Task: estimate the DD-PBE0 on HSE06 geometries result for Al on La's site next to Y on La's site in hexagonal La2O3 in P-3m1 (charge -1, spin 1/2, about Cs symmetry, nucleus: La with 7 O at 2.41 to 2.94 Å, 3.64 Å from the atom with the most spin, mean of 2 alike) (remark: the isotropic part lacks core polarization).
Answer: ¹³⁹La isotropic hyperfine coupling constant 15.1 MHz and ¹³⁹La dipolar hyperfine term A_dip (A∥ = A_iso + 2A_dip) 8.34 MHz

Q: What does DD-PBE0 on HSE06 geometries give for the H_i-La_Hf complex in ferroelectric orthorhombic HfO2 (charge +1, spin 1/2, about C1 symmetry, nucleus: La with 8 O at 2.25 to 2.91 Å and 1 H at 2.87 Å, part of the defect, 2.3 Å from the atom with the most spin) (remark: a lower, rearranged state exists; the electron may be partly the host's own; the isotropic part lacks core polarization)?
A: The ¹³⁹La isotropic hyperfine coupling constant is 106 MHz and the ¹³⁹La dipolar hyperfine term A_dip (A∥ = A_iso + 2A_dip) is 52.4 MHz.

Task: estimate the PBEsol on HSE06 geometries result for the V_O-La_Hf complex in ordered Hf0.5Zr0.5O2 in Pc (polar orthorhombic phase, Hf and Zr in alternate (001) planes, charge +2, spin 1/2, on the O site with 2 Hf and 1 Zr at a mean 2.11 Å, about C1 symmetry, nucleus: La with 8 O at 2.28 to 3.24 Å, part of the defect, 4.7 Å from the atom with the most spin) (remark: the defect's images may have set the spin's place; the isotropic part lacks core polarization).
Answer: ¹³⁹La isotropic hyperfine coupling constant 25.4 MHz and ¹³⁹La dipolar hyperfine term A_dip (A∥ = A_iso + 2A_dip) 22.7 MHz

Q: What does HSE06 hybrid DFT give for the O_i-La_Al complex in α-Al2O3 in R-3c (charge +2, spin 1, about C1 symmetry, nucleus: La with 11 O at 2.11 to 3.06 Å, part of the defect, 4.18 Å from the atom with the most spin) (remark: the isotropic part lacks core polarization)?
A: The ¹³⁹La isotropic hyperfine coupling constant is 10.6 MHz and the ¹³⁹La dipolar hyperfine term A_dip (A∥ = A_iso + 2A_dip) is 17.3 MHz.